DFT results

Q: What does optB88-vdW give for BaAu2SiS3Se in P1?
A: The calculated maximum bandgap in the neighbourhood of the Fermi energy is 0.958 eV and the calculated occupied-unoccupied gap is 0.958 eV.

Q: What does BLYP give for the tetragonal Zr-Ga-Sn compound Zr5GaSn2 (100) surface in I4/mcm, No. 140 (11.1 Å thick film)?
A: The calculated band gap is 0.00 eV.

Task: estimate the HSE06 result for the tetragonal tin germanide SnGe3 (110) surface in I-42d, No. 122 (8.3 Å slab, dangling bonds saturated with H).
Answer: calculated minimum direct band gap 1.696 eV

Q: What does SevenNet-l3i5 (machine-learned potential) give for orthorhombic CdGaNO in Pca21, No. 29?
A: The lowest Γ-point phonon frequency excluding acoustic modes (imaginary reported as negative) is 71.58 cm⁻¹.

Q: What does HLE17 give for the tetragonal Mg-Ag-Bi compound Mg4Ag5Bi (110) surface in P4/mmm, No. 123 (9.5 Å thick film)?
A: The mean density of states in a window of roughly ±0.2 eV centred on EF is 0.334 states/eV per atom.

Q: What does r2SCAN give for tin at the indium position (SnIn) (site 1 of 3) in trigonal Au-In-Bi compound AuInBi in P3m1, No. 156 (on 1 of 12 sublattice sites)?
A: The a-axis lattice constant is 4.703 angstrom, the lattice parameter c is 12.43 angstrom, the average distance from the dopant site to its 10 nearest neighbors is 3.195 angstrom and the volumetric strain based on volume per atom is 0.198 %.

Q: What does HSE06 give for the monoclinic cesium thallium chloride Cs2Tl3Cl5 (100) surface in C2/m, No. 12 (13.3 Å thick film)?
A: The calculated minimum direct band gap is 4.068 eV.

Task: estimate the MACE-MPA-0 (machine-learned potential) result for the neutral indium vacancy (VIn) in cubic indium nickel germanide InNiGe in F-43m, No. 216 (24-atom host supercell, chemical potentials taken from the elemental phases).
Answer: defect formation energy 1.38 eV

Task: estimate the LDA result for a (100)-oriented slab of La-Ir-Al compound LaIr2Al2 (~8 Å thick, indexed on the ordered crystal's axes, outermost Al replaced by In).
Answer: calculated band gap 0.00 eV

Task: estimate the r2SCAN result for the orthorhombic Mg-In compound Mg5In (100) surface in Amm2, No. 38 (4.8 Å thick film).
Answer: WF 3.77 eV

Task: estimate the PBEsol+DMFT result for a (10-10)-oriented slab of Mn-Ga compound Mn3Ga (thickness of about 9 Å, with substitution of the outermost Ga by Al).
Answer: maximum long-time d-shell magnetic moment in the paramagnetic phase 2.086 Bohr magnetons and largest instantaneous d-electron local moment 2.769 Bohr magnetons

Q: What does HSE06 give for the tetragonal Sr-La-Sn compound SrLa2Sn2 (100) surface in P4/mbm, No. 127 (13.5 Å thick film)?
A: The mean density of states in a window of roughly ±0.2 eV centred on EF is 0.454 states/eV per atom.

Q: What does BLYP give for the (100) surface of SrIr2Si2 in P4/nmm (8.3 Å film)?
A: The WF is 3.00 eV.

Q: What does r²SCAN+rVV10 give for a (110)-oriented surface of monoclinic GeO2 (germanium oxide) in C2/m, No. 12 (11.3 Å thick film)?
A: The specific surface energy is 2.13 J/m^2.

Task: estimate the HISS result for the monoclinic Y-Rh-Ni compound Y3RhNi (010) surface in P21/m, No. 11 (7.9 Å thick film).
Answer: mean density of states in a window of roughly ±0.2 eV centred on EF 0.631 states/eV per atom

Task: estimate the HISS result for the tetragonal gold gallium tin antimonide Au4GaSnSb2 (100) surface in I4/mmm, No. 139 (8.4 Å thick film).
Answer: mean density of states in a window of roughly ±0.2 eV centred on EF 0.404 states/eV per atom

Task: estimate the optB88-vdW result for arsenic at the selenium position (AsSe) (site 2 of 3) in trigonal TiMoSe3Te in P3m1, No. 156 (on 1 of 12 sublattice sites).
Answer: mean density of states in a window of roughly ±0.4 eV centred on EF 0.514 states/eV per atom

Task: estimate the r2SCAN result for Se substituting for Te (site 1 of 3) in MgCdSTe in P3m1 (1 in 12).
Answer: a-axis lattice constant 4.333 angstrom, lattice parameter c 21.15 angstrom, average distance from the dopant site to its 4 nearest neighbors 2.635 angstrom and volumetric strain based on volume per atom -0.938 %

Q: What does vdW-DF3-opt1 give for a neutral Pt vacancy (6-fold site) in Sr3Pt7Au2 in C2/m (36-atom cell)?
A: The mean density of states in a window of roughly ±0.4 eV centred on EF is 0.485 states/eV per atom.

Q: What does r²SCAN+SOC give for the (001) surface of Pt2Cu13 in P-1 (10.9 Å film)?
A: The calculated band gap is 0.00 eV.

Task: estimate the LDA result for gold at the platinum position (AuPt) (site 3 of 4) in tetragonal Mn-Fe-Pt-Ni compound MnFe4Pt4Ni in P4mm, No. 99 (25% Au substitution) (remark: not the ground state).
Answer: mean density of states in a window of roughly ±0.4 eV centred on EF 1.064 states/eV per atom, spin polarisation in the vicinity of the Fermi level -23.27 %, net spin magnetisation per cell 15.31 Bohr magnetons and largest local magnetic moment (spin contribution) 2.855 Bohr magnetons

Q: What does HSE06 give for the neutral sulfur vacancy (VS) (next to 2 Cd and 4 Pb) in monoclinic lead cadmium tin sulfide Pb6CdSnS8 in P2/m, No. 10 (32-atom host supercell, chemical potentials taken from the elemental phases) (remark: doubtful: it includes the strain energy of another functional's geometry)?
A: The defect formation energy is 2.33 eV.

Q: What does PBEsol+DMFT give for cubic nickel indium nitride Ni6In2N in Fm-3m, No. 225?
A: The maximum long-time d-shell magnetic moment in the paramagnetic phase is 0.071 Bohr magnetons, the largest instantaneous d-electron local moment is 1.025 Bohr magnetons and the quasiparticle mass renormalisation is 1.471.

Task: estimate the r²SCAN+rVV10 result for the (110) surface of Ti5Ni3 in P4/mmm (10.5 Å film).
Answer: mean density of states in a window of roughly ±0.2 eV centred on EF 1.067 states/eV per atom